Calculated properties

* tetragonal MnIrAl2 in I4/mmm: r2SCAN meta-GGA states at the Fermi level 0.32 per eV per atom